AlCuF6Rb (No. 99) was studied in r²SCAN, where its maximum atomic magnetic moment μ_max equals 0.73 μB, its magnetic polarization J equals 0.00 T and its energetic preference for ferromagnetism over the lowest-lying alternative ordering equals -53 meV per magnetic atom.